formula, space group, method, bulk modulus [GPa]
Zr2TaVGe2, Immm, MACE-MPA-0 (machine-learned potential), 142